First-principles data

* rock-salt SrO (space group Fm$\bar{3}$m), Ti$_\text{Sr}$ defect, 1 in 16: PBEsol energy of substitution 2.52 eV
* GaRh$_2$CaGe (space group I4mm), Zn$_\text{Ga}$ defect, 1 in 5: PET-OMAD-S (machine-learned potential) energy of substitution 0.87 eV
* L12 AlNi$_3$, Au$_\text{Ni}$ defect, 1 in 24: PBEsol energy of substitution 0.39 eV
* Ga2S2Te (space group I41md), Na substituting for Ga, 1 in 16: PBEsol energy of substitution 0.94 eV
* Mo7RuN8 (space group P3m1), F substituting for N (site 4 of 4), 1 in 16: PET-MAD-S 1.6 (machine-learned potential) energy of substitution -0.15 eV
* Ga$_4$Ni$_3$RhY$_2$ (space group C222), Hg$_\text{Ga}$ defect (site 1 of 3), 1 in 12: r2SCAN energy of substitution 1.24 eV
* La4Pd2Sn5 (space group C2/m), Ca substituting for La (15-fold site), 1 in 12: vdW-DF-C09 (remark: doubtful: it includes the strain energy of another functional's geometry) energy of substitution 0.47 eV
* Cu$_3$Ag$_2$ (space group P4/nmm), Zn$_\text{Ag}$ defect (13-fold site), 1 in 16: SevenNet-l3i5 (machine-learned potential) energy of substitution -0.31 eV
* shandite-type Pb$_2$Pd$_3$Se$_2$, Ge$_\text{Pb}$ defect (6-fold site), 1 in 8: PET-MAD-S 1.6 (machine-learned potential) energy of substitution 0.88 eV
* CsCl-type RuTi, Nb$_\text{Ru}$ defect, 1 in 16: r2SCAN+D3(BJ)-ATM+SOC (remark: doubtful: it includes the strain energy of another functional's geometry) energy of substitution 2.15 eV
* Hg$_2$CdTe$_3$ (space group Pmm2), Se$_\text{Te}$ defect (site 2 of 4), 1 in 12: SCAN+rVV10 energy of substitution -0.01 eV
* MgSeO$_4$ (space group I$\bar{4}$), vanadium replacing Se, 1 in 8: HSE06 (remark: doubtful: it includes the strain energy of another functional's geometry) energy of substitution -3.67 eV
* CuPdBa$_2$N (space group P4/mmm), Cl$_\text{N}$ defect, 1 in 6: r2SCAN energy of substitution -0.87 eV
* Ga$_3$Ru$_2$Mg$_3$ (space group P$\bar{6}$2m), Ni$_\text{Ru}$ defect, 1 in 6: WC (remark: doubtful: it includes the strain energy of another functional's geometry) energy of substitution 0.04 eV
* CuPt$_2$ (space group P3m1), Au$_\text{Cu}$ defect (next to 3 Cu and 9 Pt), 1 in 12: HSE06 (remark: doubtful: it includes the strain energy of another functional's geometry) energy of substitution 0.51 eV
* AlV$_4$Se$_8$ (space group F$\bar{4}$3m), Mo$_\text{V}$ defect, 1 in 8: PET-OMat-S (machine-learned potential) energy of substitution 0.36 eV
* A15 V3Au (space group Pm-3n), Hf substituting for V, 1 in 24: r2SCAN (remark: doubtful) energy of substitution -0.89 eV
* wolframite-type ScNbO4 (space group P2/c), Ir substituting for Sc, 1 in 8: HSE06 (remark: doubtful: it includes the strain energy of another functional's geometry) energy of substitution 8.46 eV
* TiO2-II (space group Pbcn), Pb substituting for Ti, 1 in 8: r2SCAN+rVV10 energy of substitution 7.51 eV
* Cd$_3$PCl$_3$ (space group Pm), N$_\text{P}$ defect, 1 in 4: r2SCAN energy of substitution 1.32 eV
* perovskite ZrLaNO$_2$, C$_\text{N}$ defect, 1 in 8: LDA (remark: doubtful: it includes the strain energy of another functional's geometry) energy of substitution 4.79 eV
* CrPbCs$_2$Cl$_6$ (space group I4/m), Bi$_\text{Pb}$ defect, 1 in 4: optB88-vdW (remark: doubtful: it includes the strain energy of another functional's geometry) energy of substitution 1.34 eV
* MoNb$_2$TaGe$_8$ (space group Pm), Al$_\text{Ge}$ defect (site 1 of 8), 1 in 16: r2SCAN energy of substitution 0.59 eV
* delafossite CuLaO$_2$ (space group R$\bar{3}$m), Li$_\text{Cu}$ defect, 1 in 8: MACE-MPA-0 (machine-learned potential) energy of substitution -1.74 eV